Calculated properties

formula, symmetry, system, theory, result, measured
ScTiNi2Sn2, R3m, -, r2SCAN+rVV10, G-modulus 58 GPa; Young's modulus of elasticity 151 GPa, -
Mo4FeB3, I4/mcm, (1 1 4) slab, r2SCAN, surface energy per unit area 3.35 J/m^2, -
Heusler Pd2MnSb, -, -, r2SCAN, ρ 9.69 g/cc; E_compound − E_competing phases 40 meV atom⁻¹; energy of cohesion 3.94 eV atom⁻¹; density of states at the Fermi level 0.32 per eV per atom, -
Y2BeO4, Pnma, -, r2SCAN, ρ 4.58 g/cc; E_compound − E_competing phases 29 meV atom⁻¹; energy of cohesion 6.93 eV atom⁻¹, -
Sc4Ga4O11, P1, -, "strained cells' levels (r2SCAN, without spin-orbit coupling)", deformation potential constant E1 for electrons 1.3 eV, -
double perovskite barium erbium niobate, -, -, "r2SCAN0, of the electrons alone, at long wavelengths", Δn 0.000; n 2.005, -
rock-salt PbSe, Fm-3m, -, HSE06, theoretical band gap 0.72 eV, band gap 0.28 eV (300 K)
Cs3Mo2Br9, P63/mmc, -, r2SCAN+U+rVV10, K0 15 GPa, -
InBi, F-43m, (331) surface, r2SCAN+rVV10, surface energy per unit area 0.52 J/m^2, -
ScZrOs2, Fm-3m, -, "r2SCAN, from the optical spectrum", intraband plasma frequency 6.22 eV, -
Ta2V3Si, P63/mmc, -, revTPSS, ρ 10.47 g/cc; density of states at the Fermi level 0.89 per eV per atom, -
Mg3Hg2Se5, I-4m2, (100) surface, r2SCAN+rVV10, surface energy per unit area 0.49 J/m^2, -